Calculated properties

tetragonal HgAu2F8 (#124)
functional: r2SCAN + spin-orbit coupling
r2SCAN band gap with spin-orbit coupling: 1.97 eV

hexagonal CaFe6Ge6 (#191)
functional: r2SCAN meta-GGA
imaginary part of the interband dielectric function at 3 eV: 17
imaginary part of the interband dielectric function at 5 eV: 12

cubic YRh4Bi (#216)
functional: r2SCAN meta-GGA
plasma frequency: 3.68 eV
RMS Fermi velocity: 4.38 ×10⁵ m/s
ρ0 × λ: 16.4 ×10⁻¹⁶ Ω m²

cubic HfFeRhAl (#216)
functional: r2SCAN meta-GGA
electron density-of-states effective mass: 4.0 m0
effective conduction band density of states (300 K): 2e+20 per cm³
energy of the next same-spin conduction band above the lowest conduction band: 0.00 eV
hole effective mass mh*: 0.29 m0
mdh*: 0.79 m0
effective DOS Nv (T = 300 K): 1.8e+19 per cm³

tetragonal ScTaSbO6 (#102)
functional: r2SCAN meta-GGA
450 nm reflectance: 12 %
550 nm reflectance: 21 %
633 nm reflectance: 22 %
650 nm reflectance: 21 %

Hf4Rh7Ge6 (Im-3m)
functional: r2SCAN meta-GGA
electronic DOS at the Fermi energy: 0.30 per eV per atom

rhombohedral Co2Fe3Cr(PO4)6 (#146)
functional: r2SCAN+U shifted to the HSE06 gap
static index of refraction (electronic only): 2.53
high-frequency dielectric constant: 6.38
n at 589 nm: 1.35
zero-frequency electronic birefringence Δn(0): 0.445
birefringence Δn at 589 nm: 0.301
optical absorption edge at 1 μm⁻¹ (direct transitions only): 0.89 eV

monoclinic Co2P3O10 (#11)
functional: HSE06 hybrid DFT
calculated Eg^dir: 0.80 eV

monoclinic CsKAuP (#11)
functional: HSE06 hybrid DFT
calculated Eg^dir: 1.36 eV
calculated band-gap energy (incl. SOC): 1.29 eV
calculated minimum direct band gap with spin-orbit coupling: 1.29 eV

cubic MgRuRhSb (#216)
functional: r2SCAN meta-GGA
electronic DOS at the Fermi energy: 0.41 per eV per atom

tetragonal Fe5B3 (#140)
functional: r2SCAN meta-GGA
450 nm reflectance: 52 %
550 nm reflectance: 53 %
633 nm reflectance: 54 %
650 nm reflectance: 55 %

trigonal LaSc(PO4)2 (#164)
functional: HSE06 hybrid DFT
calculated Eg^dir: 5.86 eV
calculated band-gap energy (incl. SOC): 5.87 eV

monoclinic Na2MgZrTe4 (#10)
functional: r2SCAN + spin-orbit coupling
VB spin splitting: 0.00 meV
k-linear spin-splitting coefficient of the valence band: 0.00 eV Å
conduction-band spin splitting: 0.00 meV
conduction-band spin-splitting coefficient α: 0.00 eV Å

monoclinic Fe(SO4)2 (#12)
functional: r2SCAN+U+rVV10
calculated band gap: 0.7 eV

monoclinic Ce2UTaN6 (#14)
functional: HSE06 hybrid DFT
calculated band gap: 0.9 eV

CoIn4 (Im-3m)
functional: r2SCAN meta-GGA
zz component of the Co electric-field-gradient tensor in its principal axis system: 0.00 ×10²¹ V/m²
zz component of the In electric-field-gradient tensor in its principal axis system: -19.9 ×10²¹ V/m²
asymmetry parameter of the electric field gradient at In: 0.00
size of the In NMR quadrupolar coupling CQ: 371 MHz
highest In NQR frequency: 61.9 MHz

orthorhombic Ca2LaCu2Zn2Si4 (#71)
functional: r2SCAN meta-GGA
5d-projected electron count per La site in the occupied bands: 2.3
La 5d-band center vs. EF (occupied states): -2.51 eV
4f-projected electron count per La site in the occupied bands: 0.2
La 4f-band center vs. EF (occupied states): -1.76 eV
3d-projected electron count per Cu site in the occupied bands: 9.7
Cu 3d-band center vs. EF (occupied states): -3.47 eV

tetragonal NbAuIn2 (#123)
functional: r2SCAN meta-GGA
L* value: 74
colour parameter a*: -2
CIE b*: 0.00
C*: 2

monoclinic AuBiAs2 (#12)
functional: r2SCAN meta-GGA
mean Bader atomic volume of gold: 24.1 Å3
mean Bader atomic volume of bismuth: 26.3 Å3
mean Bader atomic volume of arsenic: 23.0 Å3

Ba2InZrO6 (Fm-3m)
functional: r2SCAN meta-GGA
imaginary part of the interband dielectric function at 0.5 eV: 6.0
imaginary part of the interband dielectric function at 0.75 eV: 1.8
imaginary part of the interband dielectric function at 1 eV: 2.1
imaginary part of the interband dielectric function at 1.25 eV: 0.48
imaginary part of the interband dielectric function at 1.5 eV: 0.58
imaginary part of the interband dielectric function at 2 eV: 0.28

orthorhombic CaZn2AlSi (#44)
functional: r2SCAN meta-GGA
formation energy: -0.4 eV atom⁻¹

monoclinic Ag2NiMnO4 (#10)
functional: r2SCAN+U
E above hull: 0.0 meV per atom
D_calc: 6.93 g/cm3

orthorhombic Mg2Pt3Au3 (#47)
functional: r2SCAN meta-GGA
volume-specific absorption cross-section σ_abs/V of a small sphere in H₂O (400–700 nm): 15 μm²/μm³
volume-specific absorption cross-section σ_abs/V of a small sphere in H₂O (700–1350 nm): 4.4 μm²/μm³

monoclinic CsSrTaS4 (#11)
functional: r2SCAN+rVV10
Ta–S nearest-neighbor distance: 2.26 Å
Sr–S nearest-neighbor distance: 3.03 Å
Cs–S nearest-neighbor distance: 3.50 Å

orthorhombic AlSCl (#29)
functional: r2SCAN+rVV10
effective electron mass in the c direction: 0.62 m0
electron effective mass me* along the a direction: 1.5 m0
electron effective mass along the b axis: 2.9 m0

hexagonal KAuTe (#194)
functional: r2SCAN+rVV10
αs (opaque sample): 74 %
visible light transmittance of a 10 nm film: 65 %
width of the hyperbolic frequency range: 0.00 eV
average interband ε₂ between 800 and 2500 nm: 7.0

monoclinic Sc6SiTe3Se2 (#12)
functional: r2SCAN meta-GGA
B0: 73 GPa

tetragonal LiTlFeBr4 (#82)
functional: r2SCAN+U+rVV10
total magnetic moment per atom: 0.0 μB per atom

monoclinic Li2YPaSe4 (#10)
functional: r2SCAN meta-GGA
volume: 23 Å3/atom

monoclinic La3Cr2AmV2O12 (#3)
functional: r2SCAN+U
calculated band gap: 0.4 eV

orthorhombic Sr3SiH2 (#63)
functional: r2SCAN + spin-orbit coupling
VB spin splitting: 0.00 meV
k-linear spin-splitting coefficient of the valence band: 0.00 eV Å
conduction-band spin splitting: 0.00 meV
conduction-band spin-splitting coefficient α: 0.00 eV Å

tetragonal AlTiVO6 (#102)
functional: r2SCAN meta-GGA
mean Bader atomic volume of aluminum: 3.2 Å3
mean Bader atomic volume of titanium: 6.8 Å3
mean Bader atomic volume of vanadium: 6.1 Å3
mean Bader atomic volume of oxygen: 11.8 Å3